[r²SCAN+rVV10] Cs3LiPu2S6 (C2/m): b-axis hole effective mass = 4.2 mₑ, effective mass of holes at 13° to the a-axis = 8.1 mₑ, effective mass of holes at 13° to the ab-plane normal = 12 mₑ
[r²SCAN+rVV10] RhPCl₂ (P3m1, No. 156): m_h* (ab plane) = 2.2 mₑ, hole effective mass along [001] = 2.4 mₑ
[r²SCAN+rVV10] CuC₆H₈O₄·2H₂O (P1̄, No. 2): effective mass of holes at 20° to the ab-plane normal = 0.98 mₑ, hole effective mass at 16° from [110] = 5.9 mₑ, hole effective mass at 24° from the normal to the bc plane = 12 mₑ
[r²SCAN+U+rVV10] TlAgMnCl₆ (P312, No. 149): m_h* (ab plane) = 1.7 mₑ, hole effective mass along [001] = 1.3 mₑ
[r²SCAN+rVV10] Ba₃Sr₃Sb₂P₄ (P6̄2m, No. 189): m_h* (ab plane) = 1.1 mₑ, hole effective mass along [001] = 0.48 mₑ
[DFT (r2SCAN)] γ-copper molybdate: effective mass of holes at 39° to the c-axis = 13 mₑ, m_h* (26° from b*) = 30 mₑ
[r²SCAN+U] HgNiGe₂O₆ (C2/c, No. 15): hole effective mass at 24° from [101] = 3.4 mₑ, b-axis hole effective mass = 6.4 mₑ, hole effective mass at 10° from [101̄] = 9.2 mₑ
[r²SCAN+rVV10] Zn₃AsI₂Cl (Pm, No. 6): b-axis hole effective mass = 0.15 mₑ, hole effective mass along [001] = 1.6 mₑ, hole effective mass along a = 5.9 mₑ
[DFT (r2SCAN)] Ra2AgF6 (Cmce): b-axis hole effective mass = 2.2 mₑ, hole effective mass along [001] = 2.3 mₑ
[r²SCAN+rVV10] NiC₂N₂H₄S₄ (P2₁/c, No. 14): effective mass of holes at 12° to the a-axis = 33 mₑ
[DFT (r2SCAN)] SrCa₂Ti₂O₇ (P4₂/mnm, No. 136): m_h* (ab plane) = 5.4 mₑ, hole effective mass along [001] = 8.7 mₑ
[DFT (r2SCAN)] ScOF (scandium oxyfluoride) (P4₁2₁2, No. 92): m_h* (ab plane) = 3.5 mₑ, hole effective mass along [001] = 5.2 mₑ
[r²SCAN+rVV10] Rb₂DyYS₄ (P2/m, No. 10): b-axis hole effective mass = 0.64 mₑ, hole effective mass along a = 0.64 mₑ, out-of-plane hole effective mass (⊥ ab) = 4.4 mₑ
[r²SCAN+rVV10] HgPSe2S (P-1): hole effective mass at 19° from [11̄1̄] = 0.44 mₑ, hole effective mass at 15° from [101] = 1.3 mₑ, m_h* (11° from b*) = 1.6 mₑ
[r²SCAN+U] Ni₁₅O₂₈ (P1̄, No. 2): effective mass of holes at 6° to the c-axis = 3.1 mₑ, hole effective mass along a = 14 mₑ, m_h* (5° from b*) = 42 mₑ
[DFT (r2SCAN)] Ba₄InSbO₈ (Cmmm, No. 65): hole effective mass along a = 1.9 mₑ, hole effective mass along [001] = 2.9 mₑ, b-axis hole effective mass = 4.0 mₑ
[r²SCAN+rVV10] C₉H₁₆ClCuNO₈ (P1̄, No. 2): m_h* (15° from b*) = 16 mₑ, effective mass of holes at 13° to the a-axis = 29 mₑ
[r²SCAN+rVV10] C7H5N5 (P21/m): hole effective mass at 4° from the normal to the bc plane = 1.9 mₑ, b-axis hole effective mass = 2.5 mₑ, effective mass of holes at 4° to the c-axis = 5.9 mₑ
[DFT (r2SCAN)] Ba₂CdWO₆ (C2/m, No. 12): b-axis hole effective mass = 0.88 mₑ, hole effective mass at 9° from the normal to the bc plane = 0.95 mₑ, effective mass of holes at 9° to the c-axis = 0.99 mₑ
[DFT (r2SCAN)] Sr₄Rh₂ZrO₉ (P321, No. 150): hole effective mass along [001] = 9.6 mₑ
[DFT (r2SCAN)] Sr₃ZnIrO₆ (C2/c, No. 15): hole effective mass at 19° from the normal to the bc plane = 1.2 mₑ, effective mass of holes at 19° to the c-axis = 3.8 mₑ, b-axis hole effective mass = 10 mₑ
[r²SCAN+rVV10] K₂NaSb (P6₃/mmc, No. 194): m_h* (ab plane) = 1.4 mₑ, hole effective mass along [001] = 5.2 mₑ
[DFT (r2SCAN)] CaRh₂O₆ (P3̄1m, No. 162): m_h* (ab plane) = 1.8 mₑ, hole effective mass along [001] = 4.0 mₑ
[r²SCAN+rVV10] GaAlSe₃ (Cmc2₁, No. 36): b-axis hole effective mass = 0.63 mₑ, hole effective mass along a = 1.4 mₑ, hole effective mass along [001] = 2.0 mₑ
[DFT (r2SCAN)] SrCa₂SbO₆ (P1, No. 1): hole effective mass at 25° from the normal to the bc plane = 5.4 mₑ, hole effective mass at 16° from [011̄] = 16 mₑ, hole effective mass at 13° from [11̄1̄] = 17 mₑ
[r²SCAN+rVV10] C₇H₅NO₅Pb (P2₁/c, No. 14): effective mass of holes at 13° to the a-axis = 1.9 mₑ, b-axis hole effective mass = 2.6 mₑ, effective mass of holes at 13° to the ab-plane normal = 4.9 mₑ
[r²SCAN+U] ZnVO(SeO3)2 (P21/c): hole effective mass perpendicular to the bc plane = 4.1 mₑ
[r²SCAN+rVV10] C14H14F3NO3 (P-1): effective mass of holes at 5° to the a-axis = 4.3 mₑ, effective mass of holes at 11° to the ab-plane normal = 35 mₑ
[DFT (r2SCAN)] Th₃As₂N₂ (C2/m, No. 12): effective mass of holes at 8° to the c-axis = 0.33 mₑ, b-axis hole effective mass = 0.66 mₑ, hole effective mass at 8° from the normal to the bc plane = 1.1 mₑ
[r²SCAN+U+rVV10] KSrVCl₆ (P3̄1c, No. 163): m_h* (ab plane) = 16 mₑ, hole effective mass along [001] = 38 mₑ
[r²SCAN+rVV10] C₂₆H₃₂N₈O₆S₂ (P1̄, No. 2): m_h* (23° from b) = 12 mₑ, hole effective mass at 16° from [011] = 38 mₑ
[r²SCAN+rVV10] TiNbO₄(OH) (Pnma, No. 62): b-axis hole effective mass = 3.3 mₑ, hole effective mass along a = 7.5 mₑ, hole effective mass along [001] = 13 mₑ